Simulation summary

According to r²SCAN+rVV10, LaBiO2Te (space group Cmcm) has a volume of 21.0 Å3/atom.

According to DFT (r2SCAN), SrTl3 (space group P63/mmc) has a volume of 30.3 Å3/atom.

According to DFT (r2SCAN), La3O4Br (space group Amm2) has a volume of 20.8 Å3/atom.

At the r²SCAN+rVV10 level, KCu4As (space group Cmcm) shows a volume of 16.8 Å3/atom.